* 5-layer stack of H-MoTe2 in AbA BcB CaC BcB AbA stacking, stacking listed bottom to top, anions in uppercase: HSE06 on r2SCAN+rVV10 geometries (remark: not checked against measurements) difference in mean electrostatic potential at the atomic sites (layer 2 minus layer 1, counted from the bottom) -43.6 mV, difference in mean electrostatic potential at the atomic sites (layer 3 minus layer 2, counted from the bottom) -50.7 mV, difference in mean electrostatic potential at the atomic sites (layer 4 minus layer 3, counted from the bottom) 50.7 mV, difference in mean electrostatic potential at the atomic sites (layer 5 minus layer 4, counted from the bottom) 43.6 mV